formula; symmetry; theory; magnetic moment [μB per atom]
P5ScTi4; P6_3/mmc; r2SCAN+rVV10; 0.00
B3N5Sc2; Imm2; r2SCAN; 0.00
GeTeSe; I212121; r2SCAN+rVV10; 0.00
La3PtRh2; R-3; r2SCAN; 0.00